DFT results

compound & case & functional & remark & ¹⁷O quadrupole coupling constant (C_Q) [MHz] \\
\hline
amorphous InGaZnO₄ (a-InGaZnO₄) & O atom (bonded to 1 In, 1 Ga and 1 Zn; 3.37 Å from the defect) at interstitial H (charge -1; as H on metal; nearest metals Zn at 1.6 Å, Ga at 1.9 Å, Zn at 2.7 Å, Zn at 3.0 Å and Zn at 3.6 Å) & LAK on r²SCAN geometries & such values missed their lab check; a learned potential made the glass; usually not the lowest form at this charge & 3.84 \\